Calculated properties

| compound | symmetry | system | method | remark | result |
|---|---|---|---|---|---|
| the aqueous cleavage of the Si-N bond of Si(CH3)(NH2)2-NHSiH3 (a cluster model of SiCN) by HF with H3PO4 | - | 3 further explicit waters, etchant at 1 mol/L, its parts already together, associative path | ωB97M-V/C-PCM//B3LYP-D4 | this method missed its lab check | G(TS4) − G(separated reactants) for Si-N cleavage at 25 °C -51.0 kJ/mol; ΔG of the product complex vs. separated reactants (25 °C) -104.4 kJ/mol |
| hydrogen-free silicon oxycarbide glass with 9 atomic percent carbon (simulated as Si₄₂C₁₀O₆₄) | - | reaction Si-C + H2S → Si-SH + H-C of one molecule with one Si-C bond, at one 2.05 Å bond picked for a low transition state, with the attacked Si bonded to 2 O and 2 C, and the leaving C to 4 Si at angles of 100°, 101° and 113° to the bond | PBE0-D3(BJ) on r²SCAN+rVV10 geometries | not checked against measurements; the glass is a bond-switching model | relative energy ΔE of the reactant complex (free gas + empty glass = 0) -0.49 eV |
| amorphous ternary oxide containing indium and zinc in a mole ratio of 2 to 1 | - | O atom (bonded to 3 In; 2.73 Å from the defect) at an O vacancy (charge +2; the missing O was bonded to 3 In and 1 Zn; nearest metals Zn at 2.0 Å, In at 2.4 Å, In at 2.5 Å, In at 2.6 Å and In at 3.3 Å) | r²SCAN | such values missed their lab check; a learned potential made the glass | ¹⁷O quadrupolar coupling constant C_Q -5.00 MHz; asymmetry parameter η of the electric field gradient tensor 0.82 |
| the gas-phase dissociative ionization e⁻ + Al(CH2Ph)Cl2 → AlCl2⁺ + CH2Ph + 2 e⁻ | - | - | CCSD(T)//ωB97X-D3(BJ) | not checked against measurements | 0 K thermochemical limit for the reaction 10.89 eV |
| gas-phase dissociative ionization e⁻ + MoCl(NCMe)2 → Mo(NCMe)2⁺ (rearranged) + Cl + 2 e⁻ | - | NCMe: acetonitrile | ωB97M-V//ωB97X-D3(BJ) | not checked against measurements | 0 K thermochemical limit for the reaction 9.73 eV |
| t-ZrO₂ (101) slab in vacuum (P42/nmc, 6 cation layers) | - | indexed on a 3.6 × 3.6 × 5.2 Å cell, bare, doped with 1 N for O and 1 F for O per 45 Å² cell, dopants in the second cation layer | r²SCAN+rVV10 | not checked against measurements | mean count of cations coordinating F 3; mean F bond distance 2.240 Å; avg. F partial charge (Bader) -0.82 e; mean count of cations coordinating N 4; mean N bond distance 2.110 Å; avg. N partial charge (Bader) -1.66 e |
| rhombohedral BaTiO3 | R3m | interstitial Ni | HSE06 | a lower state may be missing; this method missed its lab check on levels | PL band width W(300 K) for hole capture by the +1 state 0.79 eV |
| an extra Au atom in amorphous Ru50Ti50 | - | relaxed from the largest voids, mean over sites | PBEsol on r²SCAN geometries | not checked against measurements; a learned potential made the glass; other atoms move most in some hops | solution energy at the transition state of the lowest-barrier hop (bulk Au reference) 1.18 eV |
| Nb/Ir(100) (single adatom) | - | - | r²SCAN+rVV10 | - | exchange-reaction energy with a surface atom 0.057 eV |
| wurtzite aluminium nitride | - | complex of a vacant N site and Be at the Al position, charge +1, spin 1/2, about Cs symmetry, nucleus: Al with 3 N at 1.82 to 1.83 Å, 3.45 Å from the atom with the most spin | DD-PBE0 on HSE06 geometries | - | ²⁷Al CQ 27.4 MHz; atomic spin population (Voronoi partitioning) 0.145 electrons |
| 4H-SiC(0001), with one OH on each top Si atom | - | ordered monolayer of the silanetriol C12H12O3Si (O-H* + R-Si(OH)3 → O-Si(OH)2R* + H2O, R = biphenyl-4-yl), 4.07 molecules per nm², 2 per cell | r²SCAN+rVV10 on rev-vdW-DF2 geometries | this kind of calculation missed its lab check; on the hexagonally stacked one of this polytype's two terraces; such changes were mostly too negative; the silanes aren't cross-linked; the uncoated slab has two close forms, which differ in work function | work function shift ΔΦ on coating (vacuum-level step, excluding band bending) -0.88 eV |
| OH-terminated α-Al₂O₃(0001) with 15.3 bridging OH nm⁻² | - | band of the antisymmetric Si-C stretch of CH3 bonded to Si (one mode per cell) at the reacting site after the step O-H* + O-SiMe2(NMe2)* → (O)2SiMe2* + HNMe2 (earlier: SiMe2(NMe2)2 binds at O-H and loses NMe2 as HNMe2), 1.4 nm² cell | rev-vdW-DF2 | such values missed their lab check in r2SCAN+rVV10; the product may have lower forms | harmonic frequency 667 cm⁻¹ |